Q: What does r²SCAN+rVV10 give for a parallel bilayer of MoS2 sliding from AbA BcB to AbA CaC stacking (at +2% biaxial strain, sites lettered from the bottom, anions in capitals) (remark: not checked against measurements)?
A: The shear domain-wall energy per unit length in the FK model is 0.886 eV/nm, the tensile domain wall energy (Frenkel-Kontorova model) is 1.452 eV/nm and the domain wall width w_tensile (FK model) is 6.28 nm.

Task: estimate the rev-vdW-DF2 result for a 0°-aligned MoSe₂ bilayer undergoing interlayer slip from AbA-BcB to AbA-CaC stacking (in-plane lattice strained +4% along both axes, site letters run upward, cations lowercase and anions uppercase) (remark: not checked against measurements; sensitive to the choice of valence shells).
Answer: shear domain-wall energy per unit length in the FK model 0.858 eV/nm, tensile domain wall energy (Frenkel-Kontorova model) 1.383 eV/nm and domain wall width w_tensile (FK model) 5.05 nm

Q: What does rev-vdW-DF2 give for 2L-PtSe₂ (antiparallel, AbC AcB → AbC BaC sliding) (in-plane lattice strained -2% along both axes, site letters run upward, cations lowercase and anions uppercase) (remark: not checked against measurements; sensitive to the choice of valence shells)?
A: The shear domain-wall energy per unit length in the FK model is 0.855 eV/nm, the tensile domain wall energy (Frenkel-Kontorova model) is 1.466 eV/nm and the domain wall width w_tensile (FK model) is 4.69 nm.

Q: What does LDA give for 2L-SnS₂ (antiparallel, AbC AcB → AbC BaC sliding) (in-plane lattice strained -4% along both axes, site letters run upward, cations lowercase and anions uppercase) (remark: not checked against measurements)?
A: The shear domain-wall energy per unit length in the FK model is 0.798 eV/nm, the tensile domain wall energy (Frenkel-Kontorova model) is 1.349 eV/nm and the domain wall width w_tensile (FK model) is 6.52 nm.